| Crystal | Case | Method | Remark | Change in electron barrier height on polarisation reversal (pointing away from the electrode minus towards it) [eV] |
|---|---|---|---|---|
| a shorted capacitor of polar (Pca21) Hf0.5Zr0.5O2 (001) between W(111) electrodes | 8 cation planes thick, ordered alloy, bcc W strained to fit the film, abrupt single-domain model, polarization counted from cubic fluorite | RPBE on r2SCAN+rVV10 geometries | the same calculation in r2SCAN+rVV10 missed its lab check; the electrode is strained by up to 6.7%; includes any change in the interface's bonding | -0.90 |